First-principles data

formula  symmetry  case  theory  remark  result
LuPS4  P2_1/c  -  r2SCAN+rVV10  -  nearest neighbours (P–S) 2.00 Å; nearest neighbours (Lu–S) 2.66 Å
Y5Pt2Sb  I4/mcm  (110) surface, ending in half a plane of Y2Sb2 over 2 Y  DFT (r2SCAN)  -  tensile surface stress averaged over directions 1.1 N/m
SnTe  Pnma  F_Te  DD-RSH-CAM  -  transition level above valence band (+1/0) 0.35 eV; transition level below conduction band (+1/0) 0.00 eV
(101)-oriented Sr2IrN2 surface  I4/mmm  terminated by Sr over N  DFT (r2SCAN)  -  outer atoms move out from slab middle (Sr) -0.21 Å
3C-SiC  -  C_Si–C_Si pair  DFT (r2SCAN)  -  transition level above valence band (+2/+1) -0.18 eV; transition level above valence band (+1/0) 0.00 eV
orthorhombic Ca2Sn  -  Li_Ca, 4c site (0.16, 0.25, 0.57)  hybrid DFT (HSE06)  -  transition level above valence band (0/-1) 0.00 eV; transition level below conduction band (0/-1) 0.39 eV
PtCuSn2  P-3m1  -  DFT (r2SCAN)  -  volume 20 Å³ per atom
baddeleyite-type HfO2  -  S_O  DFT (r2SCAN)  S_O(+8) may not be converged; the host may rearrange around S_O(+6); S_O(+6) may not be converged  transition level above valence band (+8/+6) -0.34 eV
Ta2CN  P4/mmm  (110) surface, ending in Ta2CN over Ta2CN  DFT (r2SCAN)  -  work function 3.5 eV
ordered CuAlTe0.5S1.5  C2  Vac_Cu, under the most favorable growth conditions for the defect  r2SCAN with HSE06 band edges  -  formation energy with Fermi level at valence band top (charge 0) 1.05 eV; formation energy with Fermi level at valence band top (charge -1) 1.16 eV
(110)-oriented Sc3In2Ga surface  P4/mmm  terminated by Sc3In2Ga over Sc3In2Ga  DFT (r2SCAN)  -  moment within spheres of topmost atoms (Sc) 0.09 μB
MnS2  P6_3mc  -  r2SCAN+rVV10  -  exfoliation energy 19.6 meV/Å²; exfoliation energy 63 meV/atom; layer ionisation energy 5.94 eV; layer electron affinity 5.33 eV; layer thickness between outermost nuclei 2.70 Å